First-principles data

YAlO3(100) with a RuAl(110) overlayer | r2SCAN+rVV10 | spacing: 1.70 Å
LaInO3(100) with an In(101) overlayer | r2SCAN+rVV10 | spacing: 2.12 Å
Li3PO4(010) with a Rh(001) overlayer | r2SCAN+rVV10 | spacing: 2.31 Å
Al(001) on TiO2(001) (anatase structure) | r2SCAN+rVV10 | spacing: 1.62 Å